Simulation summary

At the GGA-PBEsol level, CsAuBr2Cl [Cm] (+1% biaxial strain in the (100) plane) (remark: doubtful) shows a CBM effective mass of 0.16 mₑ.